First-principles data

Calculations on Ge at the Rh(111)/TiN(111) coincidence interface with N-terminated TiN (most stable site, one solute atom per 1.00 nm², matched at 16:13 surface cells, rotated by 13.9°, TiN strained by -0.4% and -0.4%) with DFT (r2SCAN) (remark: an idealized interface, with no sites tried inside the TiN) yield a shortest Ge-Rh distance from the solute of 2.64 Å, a Ge solute charge from Bader analysis of 0.50 e and a germanium solute atomic volume from Voronoi analysis of 13.6 Å3.
Calculations on Ge at the Σ5 symmetric tilt grain boundary on the (210) plane with [001] tilt axis in fcc Rh (most stable site, one solute atom per 0.81 nm²) with DFT (r2SCAN) yield a shortest Ge-Rh distance from the solute of 2.35 Å, a Ge solute charge from Bader analysis of 0.49 e and a germanium solute atomic volume from Voronoi analysis of 14.1 Å3.